Simulation summary

intermetallic CsMgBi (#194) | r2SCAN+rVV10 | ρ_calc 4.78 g/cm^3 | E_coh per atom 2.22 eV per atom
GeAs (C2) | r2SCAN+D4 | V/N 23.1 Å3/atom
kesterite CZTSe (#82) | HSE | calculated bandgap energy 0.78 eV; vs experiment: band gap = 1.04 eV
KAuTe (P63/mmc) | r²SCAN | ρ_calc 6.42 g/cm^3 | decomposition energy (negative if stable) -49 meV atom⁻¹ | E_coh per atom 2.95 eV per atom